Computed values

According to r²SCAN+rVV10, a regular Si-N bond near the interface of Si3N4 on Si(001) (1.8 Å into the amorphous Si3N4 from interface 1, total charge 0, reaction: among the atoms of Si-N + H2, a step that breaks H-H and forms Si-H, Si-H and N-H) (remark: one path at one site in one model; a more direct path may be much lower; not checked against measurements) has a transition-state energy relative to the isolated neutral site and gas-phase H2 of 1.74 eV.